Calculated properties

| formula | space group | system | functional | remark | result |
|---|---|---|---|---|---|
| single Pb atom on free-standing monolayer 1H-WSe2 with a V_WSe3 vacancy complex (one W and three neighbouring Se, cut from the upper face) | - | where it lands from below | r²SCAN+rVV10 | - | q_Bader(Pb) 0.59 e; Hirshfeld moment on Pb 0.00 μB; total magnetisation 0.0 μB; closest Pb–Se distance 3.05 Å; closest Pb–W distance 3.13 Å |
| Ti3SiC2 | P63/mmc | Zn migration by the vacancy mechanism, on Si's site, paired with a vacancy of Si | PBEsol on r²SCAN geometries | the same calculation in r2SCAN missed its lab check | activation energy of diffusion at a fixed vacancy concentration 0.86 eV |
| the gas-phase dissociation WO2(OMe)2 → WO2(OMe) + OCH3 | - | - | CCSD(T)//ωB97X-D3(BJ) | not checked against measurements | bond dissociation energy at 0 K 4.64 eV |
| rutile titania | - | Pd_{Ti} center, charge +2, spin 1, about Cs symmetry, nucleus: Ti with 6 O at 1.82 to 2.18 Å, 2.18 Å from the atom with the most spin, mean of 2 alike | HSE06 | hardly checked against measurements for such a metal; a lower, rearranged state exists | ⁴⁷Ti principal hyperfine coupling constant (smallest in magnitude) 1.07 MHz; principal titanium-47 hyperfine parameter of intermediate magnitude 1.19 MHz; largest-magnitude principal value of the ⁴⁷Ti hyperfine tensor 1.22 MHz; a_iso^core(⁴⁷Ti) -0.41 MHz |
| CH3CH(CH3)OH* → CH3CH(CH3)O* + H* on Rh(111) precovered with 6.0 Cl/nm² | - | 1.01 nm² cell | RPBE//rev-vdW-DF2 | any barrier to entering the layer is left out | apparent activation barrier, referenced to the gas-phase reactant 1.48 eV |
| polar orthorhombic (Pca21) HfO2 with Ca on 3.12% of the cation sites, compensating vacancies on 1.56% of the O sites and uncompensated vacancies on 3.12% of the O sites | - | stress-free, one quasi-random Hf31CaO61 cell | r²SCAN+rVV10 | not checked against measurements | Hill bulk modulus, B_H 215 GPa; polycrystalline shear modulus in the Hill approximation 108 GPa |
| hexagonal La2O3 | P-3m1 | Y on La's site next to interstitial O, charge -2, at a 4-fold site of O, C1 symmetry, local vibrational mode: the only one, mostly of atoms other than the defect's O | r²SCAN | its lab check passed, but had no case like this; the structure may be metastable in r2SCAN | harmonic wavenumber shift Δν on substituting ¹⁸O for ¹⁶O at the defect's oxygen site -1.2 cm^-1; isotopic shift in harmonic frequency on substituting ¹⁸O for ¹⁶O at a site 2.72 Å from the defect's O -13.8 cm^-1 |
| amorphous SiO2 with a surface OH density of 4.1 nm⁻² | - | C atom (in a molecule with no bond to the surface; bonded to O and 2 C; one of 2 alike) of intact adsorbed hexafluoroacetylacetone (enol), coverage 0.69 per nm² | r²SCAN ΔSCF on r²SCAN+rVV10 geometries | not checked against measurements; one small patch, and a learned potential made the glass; the surface is metastable, as it has a lower form | core-level C 1s binding-energy shift (relative to C bonded to O and 2 C in gaseous Hhfac, a mean over 2 such atoms) -0.67 eV; initial-state part of the C 1s shift (relative to C bonded to O and 2 C in gaseous Hhfac, a mean over 2 such atoms) 0.14 eV; final-state (screening) part of the C 1s shift (relative to C bonded to O and 2 C in gaseous Hhfac, a mean over 2 such atoms) -0.81 eV |
| reaction AlH3(N(CH3)3)* → AlH3* + N(CH3)3* on Al-terminated RuAl(100) precovered with 7.4 CO per nm² | - | 1.07 nm² cell | harmonic transition-state theory on rev-vdW-DF2 | this method missed its lab check on clean surfaces' barriers; only an estimate, as no saddle converged; may be too fast, as any rise to the separated fragments isn't counted | log10 of the rate constant of the forward reaction in s⁻¹ at 200 °C 0.9; log10 of the rate constant of the forward reaction in s⁻¹ at 300 °C 3.2; log10 of the rate constant of the forward reaction in s⁻¹ at 400 °C 4.8; log10 of the reactive sticking probability at 300 °C, assuming no blocking by the layer 0.0 |
| gaseous CoCp(NMe3)⁻ | - | quartet, in loosely held pieces, anion of: (cyclopentadienyl)(trimethylamine)cobalt | ωB97X-D3(BJ) | the ion is at best metastable | ZPE correction 5.521 eV |
| rhombohedral BTO | - | Ru_{Ba} center | DD-RSH-CAM | not converged with the cell's size; less sure for a partly filled d or f shell; the carriers may be the host's own; a charge may not be stable | charge-state transition level (-3/-1) referenced to the VBM 4.35 eV; charge-state transition level (-3/-1) under the CBM 0.84 eV |
| o-hafnia | Pca21 | Mg_{Hf} center, net spin 1 μB at charge -1 and 0 μB at charge -2 | HISS | one charge is never the lowest (negative U); such values missed their lab check | reorganisation energy λ for q = -1, starting at the q = -2 equilibrium geometry 1.50 eV; Huang–Rhys factor in charge state -1, starting from the geometry of charge state -2 43; ħΩ (charge -1, -1/-2 configuration coordinate) 31 meV; reorganisation energy λ for q = -2, starting at the q = -1 equilibrium geometry 1.56 eV; Huang–Rhys factor in charge state -2, starting from the geometry of charge state -1 40; ħΩ (charge -2, -1/-2 configuration coordinate) 34 meV |
| gas-phase protolysis MnCp2 + CH3SH → Mn(CH3S)Cp + CpH | - | - | PBE0-D3(BJ)//ωB97X-D3(BJ) | the same calculation in ωB97M-V missed its lab check on transition metals' reaction enthalpies; a ground state's spin is unsure | Δ_rH(298 K) 16.5 kJ/mol |
| initially bare diamond(100), with symmetric dimers (2×1), after adsorbing 11.9 HF per nm² | - | reaction HF(g) → HF(surface, split or whole), 1.01 nm² cell | HSE06//r²SCAN+rVV10 | r2SCAN+rVV10 missed its lab check on metals; r2SCAN+rVV10's magnetism here may be an artefact | avg. reaction energy, zero to current coverage -2.19 eV; mean ΔE_rxn from 7.9 nm⁻² up to this coverage -0.25 eV |
| B-substituted InGaZnO4 (R3m, 11.1% of the Zn sublattice, 1.4×10²¹ cm⁻³) | - | crystal with Ga and Zn in separate layers, periodic array of neutral dopants, at the undoped r2SCAN lattice, site symmetry m, no spin-orbit coupling | r²SCAN | not checked against measurements; another form is close in energy, and other methods may prefer it | band velocity at the Fermi surface normalized to the undoped band's (corrected for the dopant array's band folding) 0.98; unfolded spectral weight at the Fermi level 94 %; B character of the band at the Fermi surface 0.4 %; fraction of the band on the replaced host atom prior to doping, at the Fermi surface 0.8 % |
| aqueous-phase reaction Ge(SiH3)3-OH + OH⁻ breaking the Ge-O bond (cluster model of SiGe) | - | 3 further explicit waters, etchant at 1 mol/L, associative path | ωB97M-V/SMD//B3LYP-D4 | this method missed its lab check | overall free-energy barrier ΔG‡ (25 °C, largest climb from the reactants or any earlier minimum) 28.9 kJ/mol; common logarithm of the transition-state theory (TST) rate per bond per second in 1 molar etchant at 25 °C 7.7; log_10 of the second-order transition-state theory rate constant per bond in M⁻¹ s⁻¹ (25 °C, dilute limit) 7.7 |